First-principles data

With DFT-r2SCAN, we obtain for the 16 O atoms (those within 4 Å of the defect) at an O vacancy with one H 2.1 Å away (charge -1; as H on metal; the missing O was bonded to 1 In, 1 Ga and 1 Zn; the metals nearest to the vacant site are Zn at 1.5 Å, Ga at 1.6 Å, In at 2.4 Å, Ga at 3.1 Å and Zn at 3.3 Å) in amorphous In-Ga-Zn oxide (In:Ga:Zn = 1:3:2) (remark: not checked against measurements; a learned potential made the glass; the structure isn't a minimum in HSE06; metals trap two of the electrons, and in HSE06 such forms are almost never as stable as charge +1; without the cell's charged background, about 0.2 eV higher per unit of positive charge) an initial-state ⟨E$_B$(defect) − E$_B$(no defect)⟩ for the O 1s level of the same atoms of -0.07 eV.
With rev-vdW-DF2, we obtain for CH$_2$CH/Rh(100) (remark: this method missed its lab check) an E$_{form}$ using CH$_4$ gas and H$_2$ gas as references of 1.24 eV.
Calculations on the point defect Cr$_{\mathrm{Ga}}$ in zinc-blende GaP (charge -2, spin 5/2, about Td symmetry, nucleus: P with 4 Ga at 2.35 to 2.37 Å, 5.97 Å from the atom with the most spin, mean of 12 alike) with DD-PBE0 on HSE06 geometries yield a spin-up minus spin-down electron count in the atom's Voronoi cell of 0.013 electrons.
Calculations on an O atom (bonded to 1 Ga and 2 Zn at 1.86 to 2.06 Å) in amorphous Ga-Zn oxide (Ga:Zn = 2:1) (defect-free, quenched sample 7) with HSE06 on r2SCAN geometries (remark: such values missed their lab check; a learned potential made the glass) yield a ¹⁷O NMR quadrupolar coupling parameter C_Q of 3.84 MHz.
With LAK on r2SCAN geometries, we obtain for an O atom (bonded to 4 In; 3.29 Å from the defect) at an O vacancy holding one H (charge +1; as H on metal; the missing O was bonded to 4 In; nearest metals In at 2.2 Å, In at 2.3 Å, In at 2.3 Å, In at 2.6 Å and In at 3.9 Å) in am-In$_2$O$_3$ (remark: such values missed their lab check; a learned potential made the glass) a ¹⁷O NMR quadrupolar coupling parameter C_Q of 2.16 MHz.
With DFT (LDA), we obtain for polar o-phase (Pca21) HfO$_2$ containing uncompensated O vacancies at a site concentration of 1.56% (in its most stable orientation for a coherent match to the (001) plane of the polar polymorph under 0% biaxial strain, Hf$_{32}$O$_{63}$ supercell) (remark: not checked against measurements) a total energy difference with respect to the Pca2_1 ferroelectric film of 0.0 meV per formula unit.
Calculations on the point defect Na$_{\mathrm{Ga}}$ in monoclinic Ga$_2$O$_3$ (Ga site, CN = 6 (O), d$_{avg}$ = 2.00 Å, M = 2 μB (q = +2), 1 μB (q = +1)) with DD-r2SCAN (remark: such values missed their lab check) yield a 0 K emission peak width (FWHM) for capture of a CBM electron by the +2 charge state of 0.59 eV.
Calculations on the (F$_{\mathrm{i}}$ + Mg$_{\mathrm{Si}}$) complex in 4H-SiC (#186) (at the h site of Si, total magnetic moment 0 μ_B for q = -1 and 1 μ_B for q = -2, metastable configuration for q = -1) with DFT-r2SCAN (remark: one charge is never the lowest (negative U); this method missed its lab check) yield a (−/2−) defect level above the top of the valence band of 1.58 eV and a (−/2−) defect level below the bottom of the conduction band of 1.03 eV.
Calculations on diffusion of Mg along the Σ9 (221)[1$\bar{1}$0] symmetric tilt grain boundary of fcc Al with RPBE (remark: the same calculation in r2SCAN missed its lab check) yield a Mg_Al–V_Al pair migration barrier along [11$\bar{4}$] of 0.82 eV, a migration energy of the Mg interstitial or interstitialcy along [1$\bar{1}$0] of 0.44 eV and a migration energy of the Mg interstitial or interstitialcy along [11$\bar{4}$] of 0.79 eV.
Calculations on an O atom (bonded to 4 In; 2.62 Å from the defect) at an O vacancy holding one H (charge +1; as H on metal; the missing O was bonded to 4 In; nearest metals In at 2.2 Å, In at 2.2 Å, In at 2.4 Å, In at 2.6 Å and In at 3.6 Å) in amorphous indium-gallium oxide (2:1 In:Ga) with HSE06 on r2SCAN geometries (remark: such values missed their lab check; a learned potential made the glass) yield a ¹⁷O NMR quadrupolar coupling parameter C_Q of -1.20 MHz.
With RPBE//r2SCAN+rVV10, we obtain for the etch reaction MgO(s) + 2 HCl(g) + 2 N2H4(g) → MgCl2(N2H4)2(g) + H2O(g) of MgO bulk phase (Fm-3m) (remark: only r2SCAN+rVV10 has a lab check's verdict) a total reaction energy per atom removed of -1.38 eV.
With r2SCAN+rVV10, we obtain for an isolated slab with 6 metal-atom layers built from bulk ferroelectric Pca21 ZrO$_2$ in the (111) orientation (polar direction c, 46 Å² surface cell with 1 H⁺ attached to the negative face and 1 OH⁻ to the positive face) (remark: not checked against measurements) an average metal–oxygen bond distance for O bonded to 2 cations at the positively poled surface of 2.03 Å, a mean Bader charge q$_B$ of μ_2-O at the surface on the positive side of the polarization of -1.28 e, an average metal–oxygen bond distance for O bonded to 3 cations at the positively poled surface of 2.19 Å, a mean Bader charge q$_B$ of μ_3-O at the surface on the positive side of the polarization of -1.33 e, an average metal–oxygen bond distance for O bonded to 4 cations at the positively poled surface of 2.20 Å and a mean Bader charge q$_B$ of μ_4-O at the surface on the positive side of the polarization of -1.35 e.
Calculations on the reaction TaF5* → TaF4* + F* on Si-terminated TaSi2(10-12) precovered with 15.7 F per nm² (1.53 nm² cell) with harmonic transition-state theory on optB88-vdW//rev-vdW-DF2 (remark: the same calculation in rev-vdW-DF2 missed its lab check on clean surfaces' barriers; the surface itself rearranges; the layer rearranges into a lower form than its reference; an adsorbed state may be short-lived; it may split as it lands; the layer has a lower arrangement that the search missed; counts from the reactant's rearranged layer; the search may have missed a lower arrangement of the layer; may include a further rebuilding of the surface; may be too fast, as any rise to the separated fragments isn't counted) yield a log10 of the rate constant of the forward reaction in s⁻¹ at 200 °C of 6.3, a log10 of the rate constant of the forward reaction in s⁻¹ at 300 °C of 7.3 and a log10 of the rate constant of the forward reaction in s⁻¹ at 400 °C of 8.1.
With harmonic transition-state theory on optB88-vdW//rev-vdW-DF2, we obtain for the reaction Al(CH3)3* → Al(CH3)2* + CH3* on Mo(321) precovered with 5.4 Al per nm² (1.11 nm² cell) (remark: the same calculation in rev-vdW-DF2 missed its lab check on clean surfaces' barriers; an adsorbed state may be short-lived; it may split as it lands; the barrier may be too low, as DFT didn't follow the whole path; may be too fast, as any rise to the separated fragments isn't counted) a log10 of the rate constant of the forward reaction in s⁻¹ at 200 °C of 12.3, a log10 of the rate constant of the forward reaction in s⁻¹ at 300 °C of 12.4 and a log10 of the rate constant of the forward reaction in s⁻¹ at 400 °C of 12.4.
With r2SCAN + harmonic transition-state theory, we obtain for one additional N atom incorporated in an amorphous W$_2$C matrix (averaged over cells, tunneling neglected) (remark: not checked against measurements; a most stable site has a host atom moved to another place, and a lower one may have been missed; the chain of hops may not join up in DFT; for H in metallic glasses such barriers are mostly above the measured ones; a learned potential made the glass; may be off by several orders of magnitude) a log10 diff. coeff. (m²/s) at 25 °C of -52.0, a log10 diff. coeff. (m²/s) at 100 °C of -42.8 and a log10 diff. coeff. (m²/s) at 400 °C of -26.6.
Calculations on one additional F atom incorporated in an amorphous Ta$_{50}$C$_{25}$N$_{25}$ matrix (in one cell, at the highest saddle of the easiest endless path, with nearby atoms Ta 2.10, Ta 2.16, N 2.23, N 2.25, Ta 2.40, Ta 2.57 Å away, without zero-point energy) with RPBE on rescaled r2SCAN geometries (remark: not checked against measurements; a site's energy may be too low, if the glass itself settled; a most stable site has a host atom moved to another place, and a lower one may have been missed; an unconverged hop may be higher; for H in metallic glasses such barriers are mostly above the measured ones; a learned potential made the glass) yield an E$_a$,diff of 3.12 eV.
With r2SCAN on r2SCAN+rVV10 geometries, we obtain for a C atom (bonded to H, 2 C and La; one of 15 alike) of intact adsorbed LaCp3 on hydroxylated alpha-phase Al$_2$O$_3$ (0001) with 15.3 × 10¹⁴ bridging OH groups per cm² (θ = 0.73 nm⁻²) (remark: less sure, as electrons probably drifted into a level that the hole pulls down) a Bader charge on C in the core-hole state, including the charge of the hole of -1.27 e and a Bader electron gain ΔN of the adsorbate in response to core ionization (overestimates the transferred charge) of 0.07.
Calculations on a Ga atom (bonded to 4 O; 3.40 Å from the defect) at interstitial H (charge -1; as H on metal; nearest metals Ga at 1.6 Å, Zn at 2.7 Å, Ga at 3.1 Å, Ga at 3.2 Å and Zn at 3.3 Å) in amorphous mixed oxide of indium, gallium and zinc in the atomic proportions 1:4:1 with DFT-r2SCAN (remark: not checked against measurements; a learned potential made the glass; usually not the lowest form at this charge; without the cell's charged background, about 0.2 eV higher per unit of positive charge; with the core hole its sign may differ) yield a Ga 1s binding energy shift without final-state effects, relative to the Ga average in the defect-free film of 0.01 eV and a change in the atom's initial-state Ga 1s binding energy on introducing the defect of -0.26 eV.
Calculations on an O atom (bonded to 4 In; 2.89 Å from the defect) at an O vacancy holding two H (charge +2; as one H on metal and a hydroxyl; the missing O was bonded to 3 In and 1 Zn; nearest metals In at 2.1 Å, In at 2.3 Å, Zn at 2.3 Å, In at 2.6 Å and Ga at 3.3 Å) in amorphous In-Ga-Zn oxide (In:Ga:Zn = 4:1:1) with DFT-r2SCAN (remark: not checked against measurements; a learned potential made the glass; without the cell's charged background, about 0.2 eV higher per unit of positive charge; with the core hole its sign may differ) yield an O 1s binding energy shift without final-state effects, relative to the O average in the defect-free film of 0.13 eV and a change in the atom's initial-state O 1s binding energy on introducing the defect of 0.14 eV.
Calculations on an ordered monolayer of the carboxylic acid C12H24O2 (R-COOH → RCOO* + ½ H2, R = undecyl) on bare Ag(111) (3.97 molecules per nm², 2 per cell) with optB88-vdW on rev-vdW-DF2 geometries (remark: this kind of calculation missed its lab check; such changes were mostly too negative; noisy by about 0.05 eV) yield a work function change upon coating of -0.06 eV.
Calculations on gaseous InCl2(OH2) (name: aquadichloroindium) with binary-encounter-Bethe (BEB) theory on G0W0 levels//ωB97X-D3(BJ) (remark: not checked against measurements) yield an electron energy at the ionization cross section maximum of 73 eV.
With HISS, we obtain for the point defect Ge$_{\mathrm{Zn}}$ in zinc-blende ZnS (μ$_{tot}$(q = +1) = 1 μB, μ$_{tot}$(q = 0) = 0 μB) (remark: such values missed their lab check) a 0 K emission peak width (FWHM) for capture of a CBM electron by the +1 charge state of 0.38 eV and a photoluminescence linewidth at 0 K for recombination of a valence-band hole with the defect in charge state 0 of 0.32 eV.
Calculations on the ligand transfer F* + Ga(NMe2)3 → NMe2* + GaF(NMe2)2, which hands NMe2 to the added Al atom (originally bonded to 5 F) on defective α-AlF$_3$(01$\bar{1}$2) surface with one AlF$_3$ added as an ad-unit (1.92 nm² surface cell) with r2SCAN+rVV10 (remark: the saddle may be that of another motion) yield a zero-point energy correction to the activation barrier, relative to the adsorbed state of 0.01 eV and a ZPVE correction to the saddle-point energy relative to isolated reactants of -0.01 eV.
Calculations on a symmetric Σ5 [001] tilt grain boundary on the (210) plane of CsCl-type NiAl containing Cu in place of Al (1.36 at/nm² of solute) with DFT-r2SCAN yield a minimum Cu–Ni separation of 2.50 Å, a minimum Cu–Al separation of 2.75 Å, a QTAIM (Bader) atomic charge of the Cu solute of -0.18 e and a grain boundary expansion relative to the clean boundary, measured along the boundary normal of -0.02 Å.